Computed values

* Sr2PCl (space group R-3m, no. 166): evGW0 theoretical band gap 2.86 eV
* Mn4NCl5 (space group C2/m, no. 12): r2SCAN+U+rVV10 theoretical band gap 2.20 eV
* LiAl(CO3)2 (space group R-3, no. 148): HSE theoretical band gap 6.86 eV
* BaTeS3 (space group Pnma, no. 62): r²SCAN theoretical band gap 2.17 eV
* Cs2ScInBr6 (space group Fm-3m, no. 225): an optimally tuned hybrid with spin-orbit coupling theoretical band gap 4.30 eV
* HgPd3S4 (space group Pm-3n, no. 223): r²SCAN theoretical band gap 0.00 eV
* Ba2MgZn3Bi4 (space group C222, no. 21): HSE06 with spin-orbit coupling theoretical band gap 0.00 eV
* BaPd2S4 (space group P2_1/m, no. 11): HSE theoretical band gap 1.76 eV